DFT results

compound	case	method	remark	theoretical band gap E<sub>g</sub> (counting any defect levels) [eV]
polar orthorhombic (Pca21) HfO<sub>2</sub> with La on 6.25% of the cation sites and compensating vacancies on 1.56% of the O sites	(001) growth plane, -2% biaxial strain, disorder represented by a single quasi-random Hf<sub>30</sub>La<sub>2</sub>O<sub>63</sub> supercell	r²SCAN+rVV10	not checked against measurements	4.05
monoclinic P21/c HfO<sub>2</sub> with 12.5% cation-site Al doping and 3.12% of O sites vacant for charge compensation	in-plane lattice fixed to the polar phase's (001) plane at +2% biaxial strain, most stable orientation of this phase, one Hf<sub>28</sub>Al<sub>4</sub>O<sub>62</sub> special quasirandom structure	LDA	not checked against measurements	3.79